When a Cl atom (bonded to Ti, and to Al of the surface; one of 2 alike) of intact adsorbed TiCl4 on bare, unpassivated amorphous Al2O3 (adsorbed at a surface density of 0.90 × 10¹⁴ per cm²) is calculated with HSE06 ΔSCF on r²SCAN+rVV10 geometries (remark: not checked against measurements; one small patch, and a learned potential made the glass; at best metastable, as a reacted form is lower), the ΔBE(Cl 2p3/2) vs. Cl bonded to Ti in TiCl4(g) is -0.68 eV.
When a Cl atom (bonded to Mo) of intact adsorbed MoO2Cl2 on clean wurtzite ZnO(10-10) (adsorbed at a surface density of 0.75 × 10¹⁴ per cm²) is calculated with PBEsol ΔSCF on r²SCAN+rVV10 geometries (remark: not checked against measurements; partly dissociated, with a bond stretched by over 18%; at best metastable, as a reacted form is lower; less sure, as electrons probably drifted into a level that the hole pulls down), the ΔBE(Cl 2p3/2) vs. Cl bonded to Mo in MoO2Cl2(g) is -2.35 eV.
We ran HSE06 ΔSCF on r²SCAN+rVV10 geometries on a Cl atom (bonded to Ta; Cl-Ta 2.31 Å; one of 4 alike) of intact adsorbed TaCl5 on a-SiO2 (4.1 Si-CH3/nm²) (adsorbed at a surface density of 0.69 × 10¹⁴ per cm²) (remark: not checked against measurements; one small patch, and a learned potential made the glass) and found that its core-level Cl 2p3/2 binding-energy shift relative to Cl bonded to Ta in gaseous TaCl5, a mean over 5 such atoms is -1.84 eV.
We ran r²SCAN ΔSCF on r²SCAN+rVV10 geometries on a Cl atom (in Cl3Si; bonded to Si; Cl-Si 2.21 Å) of the adsorbed product of the step N-H* + SiCl4 → N-SiCl3* + HCl on AlN(10-10) with one NH2 on each surface Al atom and one H on each surface N atom (adsorbed at a surface density of 1.08 × 10¹⁴ per cm²) (remark: not checked against measurements; the product may have lower forms) and found that its ΔBE(Cl 2p3/2) vs. Cl bonded to Si in SiCl4(g) is -4.61 eV, its initial-state term of ΔE_B(Cl 2p3/2) relative to Cl attached to Si in SiCl4 gas is -3.36 eV and its final-state effect on the Cl 2p3/2 core-electron binding energy shift from Cl bonded to Si in gaseous SiCl4 is -1.25 eV.
We ran PBEsol ΔSCF on r²SCAN+rVV10 geometries on a Cl atom (in Cl5Si2; bonded to Si; accepting an H bond from S; one of 5 alike) of the adsorbed product of the step S-H* + Si2Cl6 → S-Si(SiCl3)Cl2* + HCl (SiCl3 = trichlorosilyl) on cubic (zinc-blende) ZnS(110) with a 1:1 H2S:top-layer Zn ratio, one third of the H2S split to SH + H (adsorbed at a surface density of 0.82 × 10¹⁴ per cm²) (remark: not checked against measurements; the surface is metastable, as it has a lower form; the product may have lower forms) and found that its ΔBE(Cl 2p3/2) vs. Cl bonded to Si in Si2Cl6(g) is -1.70 eV.
When a Cl atom (bonded to Mo; Cl-Mo 2.29 Å) of intact adsorbed MoCl5 on Ir(111) surface with a 1/4 ML (2×2) oxygen overlayer in fcc hollow sites (adsorbed at a surface density of 0.98 × 10¹⁴ per cm²) is calculated with RPBE ΔSCF on r²SCAN+rVV10 geometries (remark: not checked against measurements; may be in another magnetic state; at best metastable, as a reacted form is lower; a bond of the surface opens), the Cl 2p3/2 binding energy shift relative to Cl bonded to H in gas-phase HCl (work function of the adsorbate-free surface added) is -4.59 eV.
We ran PBEsol ΔSCF on r²SCAN+rVV10 geometries on a Cl atom (bonded to Ta, and to Ti of the surface; one of 4 alike) of intact adsorbed TaCl5 on bare TiN(100) (coverage 0.86 per nm²) (remark: not checked against measurements) and found that its ΔE_B(Cl 2p3/2) + Φ(adsorbate-free surface), relative to the average over 5 Cl bonded to Ta in gaseous TaCl5 is -3.78 eV.
We ran PBEsol ΔSCF on r²SCAN+rVV10 geometries on a Cl atom (bonded to Si; accepting an H bond from O) of intact adsorbed SiMeCl3 on hydroxyl-covered monoclinic HfO2(-111) with OH densities of 2.3 nm⁻² (terminal) and 2.3 nm⁻² (bridging) (adsorbed at a surface density of 0.76 × 10¹⁴ per cm²) (remark: not checked against measurements; at best metastable, as a reacted form is lower) and found that its core-level Cl 2p3/2 binding-energy shift (relative to Cl bonded to Si in gaseous SiMeCl3) is -2.19 eV.
When a Cl atom (in Cl5Si2; bonded to Si; accepting an H bond from O) of the adsorbed product of the step O-H* + Si2Cl6 → O-Si(SiCl3)Cl2* + HCl (SiCl3 = trichlorosilyl) on hydroxylated bixbyite In2O3(111), with 3.4 bridging OH per nm² (coverage 0.56 per nm²) is calculated with HSE06 ΔSCF on r²SCAN+rVV10 geometries (remark: not checked against measurements; the product may have lower forms), the ΔBE(Cl 2p3/2) vs. Cl bonded to Si in Si2Cl6(g) is -3.88 eV.
We ran r²SCAN ΔSCF on r²SCAN+rVV10 geometries on a Cl atom (in Cl4Ta; bonded to Ta; one of 2 alike) of the adsorbed product of the step TaCl5 → TaCl4* + Cl* on adsorbate-free Pt(111) (adsorbed at a surface density of 0.94 × 10¹⁴ per cm²) (remark: not checked against measurements; the program warned about the relaxation's electronic state; the product may have lower forms) and found that its ΔE_B(Cl 2p3/2) + Φ(adsorbate-free surface), relative to the average over 5 Cl bonded to Ta in gaseous TaCl5 is -2.21 eV, its initial-state part of the Cl 2p3/2 shift (relative to Cl bonded to Ta in gaseous TaCl5, a mean over 5 such atoms, after adding the adsorbate-free surface's work function) is -0.12 eV and its final-state (screening) part of the Cl 2p3/2 shift (relative to Cl bonded to Ta in gaseous TaCl5, a mean over 5 such atoms, after adding the adsorbate-free surface's work function) is -2.09 eV.
When a Cl atom (in Cl3W; bonded to W, and to 3 Ta of the surface; one of 3 alike) of the adsorbed product of the step WCl4* → WCl3* + Cl* (earlier: WCl5 dissociates at its bond to Cl) on adsorbate-free Ta(110) (adsorbed at a surface density of 0.81 × 10¹⁴ per cm²) is calculated with PBEsol ΔSCF on r²SCAN+rVV10 geometries (remark: not checked against measurements; the product may have lower forms), the Cl 2p3/2 binding energy shift relative to Cl bonded to H in gas-phase HCl (work function of the adsorbate-free surface added) is -2.37 eV.
When a Cl atom (bonded to Hf, and to Ti of the surface; one of 3 alike) of intact adsorbed HfCl4 on hydroxylated anatase TiO2(001), with 4.7 terminal OH per nm² (coverage 0.78 per nm²) is calculated with r²SCAN ΔSCF on r²SCAN+rVV10 geometries (remark: not checked against measurements; the real surface's full reconstruction is left out), the ΔBE(Cl 2p3/2) vs. Cl bonded to Hf in HfCl4(g) is -1.87 eV, the initial-state term of ΔE_B(Cl 2p3/2) relative to Cl attached to Hf in HfCl4 gas is -0.42 eV and the final-state effect on the Cl 2p3/2 core-electron binding energy shift from Cl bonded to Hf in gaseous HfCl4 is -1.45 eV.
When a Cl atom (bonded to Si, and to Zr of the surface; Cl-Si 2.20 Å, Cl-surface Zr 2.71 Å) of intact adsorbed SiHCl3 on clean m-ZrO2(-111) (adsorbed at a surface density of 0.75 × 10¹⁴ per cm²) is calculated with PBEsol ΔSCF on r²SCAN+rVV10 geometries (remark: not checked against measurements; at best metastable, as a reacted form is lower), the ΔBE(Cl 2p3/2) vs. Cl bonded to Si in SiHCl3(g) is -2.07 eV.
We ran HSE06 ΔSCF on r²SCAN+rVV10 geometries on a Cl atom (bonded to 2 Ga of the surface) of reacted TaCl5 (split into Cl4Ta (on Ga and O) and Cl (on Ga)) on bare (010) β-Ga2O3 (adsorbed at a surface density of 0.73 × 10¹⁴ per cm²) (remark: not checked against measurements; the surface is metastable, as it has a lower form; other products may be lower) and found that its core-level Cl 2p3/2 binding-energy shift relative to Cl bonded to Ta in gaseous TaCl5, a mean over 5 such atoms is -0.47 eV.
We ran RPBE ΔSCF on r²SCAN+rVV10 geometries on a Cl atom (in Cl4Ta; bonded to Ta, and to Ti of the surface; Cl-Ta 2.53 Å, Cl-surface Ti 2.90 Å) of reacted TaCl5 (split into Cl4Ta (on Si and Ti) and Cl (on Ti)) on bare C54-phase TiSi2(001) (adsorbed at a surface density of 0.64 × 10¹⁴ per cm²) (remark: not checked against measurements; the thin slab distorts; the surface is metastable, as it has a lower form; other products may be lower) and found that its ΔE_B(Cl 2p3/2) + Φ(adsorbate-free surface), relative to the average over 5 Cl bonded to Ta in gaseous TaCl5 is -3.37 eV.
When a Cl atom (bonded to Nb) of intact adsorbed NbCl5 on pristine NiAl (110) facet (adsorbed at a surface density of 1.08 × 10¹⁴ per cm²) is calculated with r²SCAN ΔSCF on r²SCAN+rVV10 geometries (remark: not checked against measurements; a charge-transfer final state, so the main line may lie higher), the ΔE_B(Cl 2p3/2) + Φ(adsorbate-free surface), relative to the average over 5 Cl bonded to Nb in gaseous NbCl5 is -3.59 eV and the final-state (screening) part of the Cl 2p3/2 shift (relative to Cl bonded to Nb in gaseous NbCl5, a mean over 5 such atoms, after adding the adsorbate-free surface's work function) is -2.16 eV.
When a Cl atom (bonded to Si) of intact adsorbed SiH2Cl2 on bare W(110) (coverage 0.88 per nm²) is calculated with PBEsol ΔSCF on r²SCAN+rVV10 geometries (remark: not checked against measurements; at best metastable, as a reacted form is lower), the Cl 2p3/2 binding energy shift relative to Cl bonded to Si in gas-phase SiH2Cl2 (work function of the adsorbate-free surface added) is -2.44 eV.
We ran PBEsol ΔSCF on r²SCAN+rVV10 geometries on a Cl atom (bonded to Ta, and to Ru of the surface; one of 2 alike) of intact adsorbed TaCl5 on bare Ru(0001) (coverage 0.99 per nm²) (remark: not checked against measurements) and found that its ΔE_B(Cl 2p3/2) + Φ(adsorbate-free surface), relative to the average over 5 Cl bonded to Ta in gaseous TaCl5 is -1.71 eV.
When a Cl atom (in Cl2HSi; bonded to Si) of reacted SiHCl3 (split into Cl2HSi (on Ga and N) and Cl (on Ga)) on bare GaN(10-10) (coverage 1.01 per nm²) is calculated with HSE06 ΔSCF on r²SCAN+rVV10 geometries (remark: not checked against measurements; other products may be lower), the ΔBE(Cl 2p3/2) vs. Cl bonded to Si in SiHCl3(g) is -1.76 eV.
We ran r²SCAN ΔSCF on r²SCAN+rVV10 geometries on a Cl atom (bonded to 3 Cu of the surface) of the adsorbed product of the step TaCl5 → TaCl4* + Cl* on adsorbate-free Cu(111) (adsorbed at a surface density of 1.14 × 10¹⁴ per cm²) (remark: not checked against measurements; the product may have lower forms) and found that its ΔE_B(Cl 2p3/2) + Φ(adsorbate-free surface), relative to the average over 5 Cl bonded to Ta in gaseous TaCl5 is -2.83 eV, its initial-state part of the Cl 2p3/2 shift (relative to Cl bonded to Ta in gaseous TaCl5, a mean over 5 such atoms, after adding the adsorbate-free surface's work function) is -0.22 eV and its final-state (screening) part of the Cl 2p3/2 shift (relative to Cl bonded to Ta in gaseous TaCl5, a mean over 5 such atoms, after adding the adsorbate-free surface's work function) is -2.61 eV.
We ran RPBE ΔSCF on r²SCAN+rVV10 geometries on a Cl atom (bonded to 3 Mo of the surface) of reacted TaCl5 (split into Cl4Ta (on Mo and O) and Cl (on Mo)) on Mo(110)-(2×1)-O (θ = 1/2, 3-fold hollow sites) (adsorbed at a surface density of 0.89 × 10¹⁴ per cm²) (remark: not checked against measurements; other products may be lower) and found that its ΔE_B(Cl 2p3/2) + Φ(adsorbate-free surface), relative to the average over 5 Cl bonded to Ta in gaseous TaCl5 is -2.01 eV.
We ran PBEsol ΔSCF on r²SCAN+rVV10 geometries on a Cl atom (bonded to Zr, and to Co of the surface; one of 2 alike) of intact adsorbed ZrCl4 on adsorbate-free Co(0001) (adsorbed at a surface density of 1.19 × 10¹⁴ per cm²) (remark: not checked against measurements) and found that its Cl 2p3/2 binding energy shift relative to Cl bonded to Zr in gas-phase ZrCl4 (work function of the adsorbate-free surface added) is -2.41 eV.
When a Cl atom (bonded to Cu of the surface) of reacted SiH2Cl2 (split into ClH2Si (on Cu and O) and Cl (on Cu)) on pristine Cu2O (111) facet (adsorbed at a surface density of 0.81 × 10¹⁴ per cm²) is calculated with HSE06 ΔSCF on r²SCAN+rVV10 geometries (remark: not checked against measurements; another termination may be more stable; the surface is metastable, as it has a lower form; includes a rearrangement of the slab; other products may be lower), the ΔBE(Cl 2p3/2) vs. Cl bonded to Si in SiH2Cl2(g) is -3.10 eV.
We ran r²SCAN ΔSCF on r²SCAN+rVV10 geometries on a Cl atom (in Cl3W; bonded to W) of reacted WCl5 (split into Cl3W (on Si) and 2 × Cl (on Si)) on clean Si(100)-p(2×2) with buckled dimers (adsorbed at a surface density of 0.85 × 10¹⁴ per cm²) (remark: not checked against measurements; other products may be lower; less sure, as electrons probably drifted into a level that the hole pulls down) and found that its ΔBE(Cl 2p3/2) vs. Cl bonded to H in HCl(g) is -3.49 eV and its final-state effect on the Cl 2p3/2 core-electron binding energy shift from Cl bonded to H in gaseous HCl is -3.68 eV.
When a Cl atom (bonded to Ta; Cl-Ta 2.35 Å) of intact adsorbed TaCl5 on bare NiSi(010), in the setting Pnma, whose b is the shortest axis (coverage 0.89 per nm²) is calculated with RPBE ΔSCF on r²SCAN+rVV10 geometries (remark: not checked against measurements; the thin slab distorts; the surface is metastable, as it has a lower form; at best metastable, as a reacted form is lower; a charge-transfer final state, so the main line may lie higher), the ΔE_B(Cl 2p3/2) + Φ(adsorbate-free surface), relative to the average over 5 Cl bonded to Ta in gaseous TaCl5 is -3.17 eV.
We ran r²SCAN ΔSCF on r²SCAN+rVV10 geometries on a Cl atom (bonded to Nb; accepting 2 H bonds from N; one of 5 alike) of intact adsorbed NbCl5 on (0001) surface of β-Si3N4 with NH2 and NH coverages of 6.0 and 6.0 nm⁻² (adsorbed at a surface density of 0.67 × 10¹⁴ per cm²) (remark: not checked against measurements; less sure, as electrons probably drifted into a level that the hole pulls down) and found that its core-level Cl 2p3/2 binding-energy shift relative to Cl bonded to Nb in gaseous NbCl5, a mean over 5 such atoms is -2.76 eV and its core-hole screening (final-state) term of the Cl 2p3/2 shift relative to Cl bonded to Nb in gaseous NbCl5, a 5-atom average is -1.11 eV.
We ran HSE06 ΔSCF on r²SCAN+rVV10 geometries on a Cl atom (bonded to Hf, and to Ta of the surface) of intact adsorbed HfCl4 on Ta2O5 (amorphous, 4.7 surface OH per nm²) (adsorbed at a surface density of 0.79 × 10¹⁴ per cm²) (remark: not checked against measurements; one small patch, and a learned potential made the glass; the surface is metastable, as it has a lower form) and found that its ΔBE(Cl 2p3/2) vs. Cl bonded to Hf in HfCl4(g) is -2.77 eV.
When a Cl atom (bonded to C of the surface) of reacted BCl3 (split into BCl2 (on C) and Cl (on C)) on bare diamond(100) with an (2×1) reconstruction of symmetric dimers (adsorbed at a surface density of 0.99 × 10¹⁴ per cm²) is calculated with PBEsol ΔSCF on r²SCAN+rVV10 geometries (remark: not checked against measurements; other products may be lower), the ΔBE(Cl 2p3/2) vs. Cl bonded to B in BCl3(g) is -1.71 eV.
When a Cl atom (bonded to Mo, and to Si of the surface; one of 2 alike) of intact adsorbed MoOCl4 on bare CoSi2(111), ending in a Si-Co-Si trilayer (coverage 0.91 per nm²) is calculated with PBEsol ΔSCF on r²SCAN+rVV10 geometries (remark: not checked against measurements; partly dissociated, with a bond stretched by over 18%; at best metastable, as a reacted form is lower), the Cl 2p3/2 binding energy shift relative to Cl bonded to Mo in gas-phase MoOCl4 (work function of the adsorbate-free surface added) is -1.82 eV.